DFT results

HSE06 ΔSCF on r2SCAN+rVV10 geometries predicts that a surface Ga atom (bonded to 5 O; 1.7 Å below the adsorbate-free surface's top heavy atom) beside reacted AlMe3 (split into C2H6Al (on Ga and O) and CH3 (on Ga)) on clean (010) surface of β-Ga₂O₃ (coverage 0.73 per nm²) (remark: its lab check passed, but had no case like this; the surface is metastable, as it has a lower form; other products may be lower) has a Ga 2p3/2 relative binding energy (substrate line set to zero) of 0.47 eV. HSE06 ΔSCF on r2SCAN+rVV10 geometries gives a Ga atom (in C2H5Ga; bonded to C, and to 3 O of the surface) of the adsorbed product of the step O-H* + O-GaEt2* → (O)2GaEt* + C2H6 (earlier: GaEt3 binds at O-H and loses Et as C2H6) on a-InGaZnO₄ with OH coverage of 6.9 nm⁻² (coverage 0.86 per nm²) (remark: not checked against measurements; one small patch, and a learned potential made the glass; the surface is metastable, as it has a lower form; the product may have lower forms) a core-electron binding-energy shift, Ga 2p3/2, relative to Ga bonded to 3 C in GaEt3 gas of -0.58 eV.